chlorinated α-Al2O3 (0001), terminal Cl at 5.1 nm⁻², bridging OH at 5.1 nm⁻², Ti atom (in C9H21O3Ti; bonded to 3 O, and to 3 O of the surface) of the adsorbed product of the step O-H* + Ti(OiPr)4 → O-Ti(OiPr)3* + iPrOH, coverage 0.73 per nm² by HSE06 ΔSCF on r2SCAN+rVV10 geometries (remark: not checked against measurements; the product may have lower forms; less sure, as electrons probably drifted into a level that the hole pulls down; less sure for a transition metal in a compound) → core-level Ti 2p3/2 binding-energy shift (relative to Ti bonded to 4 O in gaseous Ti(OiPr)4) 2.64 eV
near-interface V_N–H defect in the Al2O3/Al0.25Ga0.75N(0001) stack, 1.5 Å into the Al0.25Ga0.75N from interface 1, the Ga face, (0001), of Al0.25Ga0.75N against Al2O3 by r2SCAN meta-GGA (remark: one site in one model; the defect moves or rebonds away from this site; includes a wider rearrangement of the stack; not checked against measurements) → binding energy (positive if bound) relative to interstitial H 5.0 Å into the Al0.25Ga0.75N (Fermi level at the CBM of Al0.25Ga0.75N) 1.24 eV
β-gallium oxide, Ti_{Ga}–Zn_{Ga} pair, in its lowest form at each charge by r2SCAN meta-GGA (remark: its two charges lie on unlike sites or axes; one charge would lose its carrier to a band; not checked against measurements) → transition level above valence band (0/-1) 3.48 eV, pressure coefficient of the transition level's height above the valence band (0/-1) 11 meV/GPa, pressure coefficient of the transition level's depth below the conduction band (0/-1) 34 meV/GPa
GaF3(01-12) with one added GaF3 unit, ligand transfer F* + SiCl4 → Cl* + SiFCl3, which hands Cl to the added Ga atom (originally bonded to 6 F), 2.01 nm² cell by HSE06-D3(BJ)//r2SCAN+rVV10 (remark: not checked against measurements; the product has a lower form) → reaction energy (from the separated reactants to the separated products) -0.57 eV